First-principles data

| crystal | space group | system | theory | remark | result |
|---|---|---|---|---|---|
| Cu2FeSnS4 | P-42m | - | HSEsol | - | largest local spin magnetic moment μ$_{spin}$ 3.429 μ_B |
| AgAuF$_6$ | P312 | - | HSE | - | theoretical width of the largest electronic gap close to E$_F$ 1.467 eV; theoretical energy gap between occupied and unoccupied states 1.467 eV |
| InNi$_2$Te | Pbcm | - | HSE12 | - | near-Fermi-level density of states (DOS, window half-width ≈ 0.4 eV) 0.405 states/eV per atom |
| (010) FHfS$_2$Tl surface | P2$_1$/m | film thickness 5.5 Å | HSE12 | - | theoretical minimum vertical band gap 2.259 eV |
| Mo$_4$Si$_8$V$_{19}$Zr | I$\bar{4}$m2 | - | r²SCAN | - | a 9.482 Å; lattice parameter c 9.523 Å |
| HfAuIn | F-43m | Cd substituting for Au, 1 in 16 | rev-vdW-DF2 | - | theoretical width of the largest electronic gap close to E$_F$ 0.351 eV; theoretical energy gap between occupied and unoccupied states 0.000 eV |
| Ba4Ag2O | P21/m | - | HSE | doubtful: it includes the strain energy of another functional's geometry | formation energy per atom -0.9 eV/atom |
| (110) BrSbSr$_2$ surface | I4$_1$/amd | film thickness 9.2 Å | r²SCAN | - | theoretical minimum vertical band gap 1.273 eV |